Computed values

P substituting for Cu at the (101)[010] symmetric tilt grain boundary in θ-CuAl2, substituting for Cu 1.3 Å from the boundary plane, one solute atom per 0.92 nm²
functional: r2SCAN meta-GGA
remark: not checked against measurements; a lower structure of the clean boundary exists; the solute relaxes over 1 Å off that site
solute segregation energy, referenced to a substitutional site in bulk CuAl2 (negative values favour segregation): -0.01 eV